r2SCAN meta-GGA predicts that Sc2RuAl3 (space group P63/mmc) has a density of states within about 0.4 eV of the Fermi level of 0.571 states/eV per atom.
DFT-LDA gives SnZn8Au6 (space group R-3, No. 148) a density of states within about 0.4 eV of the Fermi level of 0.256 states/eV per atom.
DFT-LDA gives the neutral point defect V_{Te} in InTe (space group Fm-3m, No. 225) (supercell of 32 atoms) a density of states within about 0.4 eV of the Fermi level of 0.407 states/eV per atom.
r2SCAN+SOC gives O substituting for B in hP16-WB3 (space group P63/mmc) (1 in 36) a density of states within about 0.4 eV of the Fermi level of 0.131 states/eV per atom.
r2SCAN meta-GGA predicts that the point defect Hf_{U} in L12 Tl3U (substitution level 1/8) has a density of states within about 0.4 eV of the Fermi level of 0.557 states/eV per atom, a spin polarisation near the Fermi level of 3.48 %, a net spin moment of the cell of 2.811 μB and a largest spin moment on one atom of 2.678 μB.
HSE06 hybrid DFT predicts that Ru6ZrHf5 (space group Cmmm, No. 65) has a density of states within about 0.4 eV of the Fermi level of 0.152 states/eV per atom.
mBEEF predicts that the point defect Ag_{Mg} in SnLaMg (space group P6_3/mmc, No. 194) (substitution level 1/12) has a density of states within about 0.4 eV of the Fermi level of 0.524 states/eV per atom.
HSE06 hybrid DFT predicts that the point defect Ga_{Al} in AlSc4N3 (space group P6_3/mmc, No. 194) (25% Ga doping) has a density of states within about 0.4 eV of the Fermi level of 0.179 states/eV per atom.
r2SCAN meta-GGA predicts that Ni3Mn2Ge (space group R-3m, No. 166) has a density of states within about 0.4 eV of the Fermi level of 0.517 states/eV per atom, a spin polarisation near the Fermi level of -17.98 % and a largest spin moment on one atom of 4.027 μB.
DFT-LDA gives the point defect Co_{Fe} in IrFeYSi2 (space group I-4m2, No. 119) (substitution level 1/5) a density of states within about 0.4 eV of the Fermi level of 0.501 states/eV per atom.
GGA-PBEsol predicts that In4ZnCa3N4 (space group I4mm, No. 107) (remark: doubtful) has a density of states within about 0.4 eV of the Fermi level of 0.121 states/eV per atom.
HSE06 hybrid DFT predicts that the neutral point defect Mn_{Ta} in MnTa3Mg4N8 (space group R-3m, No. 166) (supercell of 32 atoms) has a density of states within about 0.4 eV of the Fermi level of 0.116 states/eV per atom, a spin polarisation near the Fermi level of 17.90 %, a net spin moment of the cell of 12.62 μB and a largest spin moment on one atom of 4.235 μB.
r2SCAN meta-GGA gives the neutral point defect Al_{Pt} in Al4Ni3Pt (space group I4/mmm, No. 139) (supercell of 32 atoms) a density of states within about 0.4 eV of the Fermi level of 0.371 states/eV per atom.
HSEsol predicts that the point defect Ti_{Zr} in RuV3Zr2 (space group P6_3/mmc, No. 194) (substitution level 1/12) has a density of states within about 0.4 eV of the Fermi level of 0.679 states/eV per atom.
TASK predicts that a neutral Al vacancy (next to 6 Al, 2 La and 4 Sc) in LaSc3Al8 (space group P3m1) (36-atom cell) has a density of states within about 0.4 eV of the Fermi level of 0.517 states/eV per atom.
rVV10 predicts that the neutral point defect Zr_{Al} in Al3Cu2PdZr3 (space group P31m, No. 157) (supercell of 27 atoms) has a density of states within about 0.4 eV of the Fermi level of 0.649 states/eV per atom.
r2SCAN meta-GGA predicts that the neutral point defect Ti_{In} in InPdTiMg (space group P4mm, No. 99) (supercell of 32 atoms) has a density of states within about 0.4 eV of the Fermi level of 0.755 states/eV per atom.
DFT-LDA gives delta-Ni2Al3 a density of states within about 0.4 eV of the Fermi level of 0.288 states/eV per atom.
HSE12s gives the point defect N_{C} (site 5 of 5) in Ti2WSi2C5 (space group R3m, No. 160) (20% N doping) a density of states within about 0.4 eV of the Fermi level of 0.213 states/eV per atom.
DFT-LDA predicts that the point defect In_{Si} (next to 4 Ir and 1 Si) in RhIr3La2Si4 (space group C222, No. 21) (substitution level 1/12) has a density of states within about 0.4 eV of the Fermi level of 0.459 states/eV per atom.
GGA-PBEsol gives Al12Mo (space group Im-3, No. 204) (remark: doubtful) a density of states within about 0.4 eV of the Fermi level of 0.320 states/eV per atom.
HSE06 hybrid DFT gives the point defect Se_{S} in SnY4N2S (space group P-6m2, No. 187) (substitution level 1/4) a density of states within about 0.4 eV of the Fermi level of 0.282 states/eV per atom.
r2SCAN meta-GGA gives the neutral point defect La_{Ni} in Ni2Ir3La (space group P6/mmm, No. 191) (supercell of 36 atoms) a density of states within about 0.4 eV of the Fermi level of 0.822 states/eV per atom.
r2SCAN meta-GGA gives the neutral point defect V_{Mg} (site 2 of 3) in Zn2Ag5Mg5 (space group C2/m, No. 12) (supercell of 36 atoms) a density of states within about 0.4 eV of the Fermi level of 0.296 states/eV per atom.
HSE06 hybrid DFT gives the point defect N_{C} (next to 3 Hf and 3 V) in VHf2C3 (space group P-3m1, No. 164) (substitution level 1/12) a density of states within about 0.4 eV of the Fermi level of 0.245 states/eV per atom.
HSE06+D3(BJ) gives Be substituting for In (3-fold site) in In3Se4 (space group R-3m) (1 in 12) a density of states within about 0.4 eV of the Fermi level of 0.142 states/eV per atom.
HISS predicts that the neutral point defect V_{Si} (site 1 of 2) in ZnBa2Si3 (space group Fmmm, No. 69) (supercell of 24 atoms) has a density of states within about 0.4 eV of the Fermi level of 0.419 states/eV per atom.
DFT-LDA gives Au6ZrMg (space group C2/m, No. 12) a density of states within about 0.4 eV of the Fermi level of 0.367 states/eV per atom.
r2SCAN meta-GGA gives the neutral point defect Pt_{Si} (next to 2 Mo, 4 Pt and 2 Si) in Pt2MoSi3 (space group Pmc2_1, No. 26) (supercell of 24 atoms) a density of states within about 0.4 eV of the Fermi level of 0.343 states/eV per atom.
GGA-PBEsol gives the neutral point defect B_{i} in AgPd3Ba2Sb4 (space group P-4m2, No. 115) (supercell of 30 atoms) a density of states within about 0.4 eV of the Fermi level of 0.363 states/eV per atom.
MS1 predicts that the point defect Au_{Pd} in Ga5Pd (space group I4/mcm, No. 140) (substitution level 1/4) (remark: doubtful) has a density of states within about 0.4 eV of the Fermi level of 0.220 states/eV per atom.
TPSS predicts that SnPt5Sb (space group P4/mmm, No. 123) has a density of states within about 0.4 eV of the Fermi level of 0.383 states/eV per atom.